P substituting for C (site 4 of 6) in Nb2W3MoC6 [Pmm2] (16.7% P) was studied in r²SCAN, where its lattice constant a equals 2.892 angstrom, its length of lattice vector b equals 3.014 angstrom, its c equals 15.79 angstrom, its average distance from the dopant site to its 6 nearest neighbors equals 2.440 angstrom and its lattice volume change on a per-atom basis equals 6.545 %.
rhombohedral AgPd3Ca2 [R-3m, No. 166] was studied in GGA-PBEsol, where its bulk elastic modulus equals 99 GPa.